{"formula": "Cd4Zn2Al", "sg": "I4/mmm, No. 139", "xc": "DFT (r2SCAN)", "crystal density [g/cm^3]": 7.102, "average nearest-neighbor distance [Å]": 2.855, "cell parameter a [Å]": 6.325, "c [Å]": 7.099, "average nearest-neighbor distance at the 6-coordinate Cd site [Å]": 2.855}
{"formula": "ordered Sn0.125Si0.375Ge0.5", "sg": "Pm, No. 6", "xc": "HSEsol", "calculated minimum direct band gap [eV]": 0.963}
{"formula": "Al4PAsSb2", "sg": "Pmm2", "xc": "hybrid DFT (HSE06)", "remark": "without LO-TO splitting", "highest-frequency Γ mode without LO–TO splitting [cm-1]": 405}
{"formula": "Al4NP3", "sg": "Amm2, No. 38", "xc": "DFT (PBEsol)", "formation enthalpy [eV atom⁻¹]": -0.6}
{"formula": "ScTiCo4", "sg": "F-43m, No. 216", "xc": "DFT (r2SCAN)", "electronic density of states near the Fermi level (within about 0.2 eV) [states/eV per atom]": 1.052}
{"formula": "ScZrGe", "sg": "P4/nmm, No. 129", "xc": "DFT (r2SCAN)", "formation enthalpy [eV atom⁻¹]": -0.8}
{"formula": "Sr2AlO3H", "sg": "I4mm, No. 107", "case": "6 GPa", "xc": "PET-OMat-S (machine-learned potential)", "atomic volume [Å3/atom]": 13}
{"formula": "La3Au3SbP2H3", "sg": "R3, No. 146", "xc": "DFT (r2SCAN)", "atomic volume [Å3/atom]": 19}
{"formula": "V4FeMo3", "sg": "Fmmm, No. 69", "xc": "hybrid DFT (HSE06)", "remark": "without LO-TO splitting", "highest-frequency Γ mode without LO–TO splitting [cm-1]": 327}
{"formula": "Pb2AlTaO6", "sg": "Fm-3m", "case": "at 3 GPa", "xc": "DFT (r2SCAN)", "remark": "without LO-TO splitting", "highest-frequency Γ mode without LO–TO splitting [cm-1]": 854}
{"formula": "Mg2Y2CuAu3", "sg": "I4mm, No. 107", "xc": "r²SCAN+SOC", "formation enthalpy [eV atom⁻¹]": -0.6}
{"formula": "Ga3B2P5", "sg": "R3m", "xc": "DFT (PBEsol)", "bulk elastic modulus [GPa]": 105}